{"compound": "R3̄m Y₂C(0001) deposited on P3m1 CuScS₂(112̄0)", "method": "r2SCAN+rVV10", "shortest distance across [Å]": 2.72, "interface dipole [eV]": 0.09}
{"compound": "P6₃/mmc Ti₂InN(0001) deposited on P6₃/mmc Al₅C₃N(0001)", "method": "r2SCAN+rVV10", "shortest distance across [Å]": 2.51, "interface dipole [eV]": 2.07}